DFT results

We ran PBEsol on tetragonal Cd5S2Te3 (space group I-4m2) and found that its elastic Debye temperature is 176.1 K.
We ran r2SCAN on tetragonal MgTiGa2 (space group P4/mmm) (uniaxial strain ∥ [001]: -0.8%) and found that its density of states within about 0.2 eV of the Fermi level is 0.342 states/eV per atom, its mean Fermi velocity is 5.706 10⁵ m/s, its energy relative to the unstrained cell is 0.494 meV/atom and its uniaxial stress, positive in tension is -1.264 GPa.
When rhombohedral Pb5Se4Te (space group R3m) is calculated with HSE06, the calculated band gap is 1.21 eV.
We ran r2SCAN on trigonal SnC (space group P3m1) ((0001) biaxial strain, ε = +2.4%) (remark: doubtful) and found that its mean electronic relative permittivity is 10.05 and its long-wavelength refractive index (mean over directions) is 3.170.
When RbBeCl3 (space group Cmc21) is calculated with r2SCAN+D3(BJ), the calculated band gap is 6.22 eV.
When Mg0.5Zn0.5O (alloy) is measured, the band gap is 4.5 eV (film, metastable solid solution). We ran r2SCAN+D4 on MgZnO2 (space group Pmmn) (at 12 GPa) and found that its calculated band gap is 3.51 eV.
We ran HSE06 on hexagonal ZnGa3 (space group P-6m2) (same cell size and shape as ZnAl3) and found that its calculated band gap is 0.00 eV.
When rhombohedral La4Mg3Ga (space group R-3m) (P = 1 GPa) is calculated with r2SCAN, the volume is 29.3 Å³ per atom.
When rhombohedral TiVO3 (space group R3c) is calculated with TASK (remark: not the ground state), the largest spin moment on one atom is 2.440 μB.
When Ba4N2HBr (space group R-3m) is calculated with vdW-DF3-opt2, the calculated smallest direct gap is 1.074 eV.
When trigonal Ge5SnS5Te (space group P3m1) is calculated with rMS-RPBEl (remark: doubtful: the gap is so narrow that the bands may be crossed or inverted), the calculated band gap is 0.13 eV.
When tetragonal TiMoIr3Co3 (space group P-4m2) is calculated with SevenNet-0 (machine-learned potential) (remark: without LO-TO splitting), the top optical phonon is 235 cm⁻¹.
When orthorhombic BeZnS2 (space group Pmc2_1) is calculated with HSE06, the mean electron mass is 0.38 electron masses.
When cubic NbRhCu4 (space group F-43m) is calculated with LDA, the energy of formation is -0.13 eV per atom.
When rhombohedral LaScPS (space group R3m) is calculated with PBEsol, the resistivity at 300 K is 15.7 μΩ cm.
When hexagonal GaBNAs (space group P-6m2) ((0001) plane strained biaxially by -3%, remaining dimensions unchanged) is calculated with rev-vdW-DF2 (remark: doubtful: the gap is so narrow that the bands may be crossed or inverted), the calculated band gap is 0.08 eV.